Computed values

## SiH3SiH2/Cl-covered δ-Ni2Si(100) (b < a < c, Ni-terminated, 5.7 Cl/nm²), 1.05 nm² cell
rev-vdW-DF2 results
remark: the layer rearranges into a higher form than its reference, and a lower one may exist; an adsorbate has partly split
minimum bond length from adsorbed-species silicon to surface nickel: 2.24 angstrom
shortest bond from adsorbate Si to surface Si: 2.91 angstrom
minimum bond length from adsorbed-species hydrogen to surface nickel: 1.58 angstrom
d_max(Si-H) within the adsorbate: 1.70 angstrom
d(Si–Si) in the adsorbate: 2.75 angstrom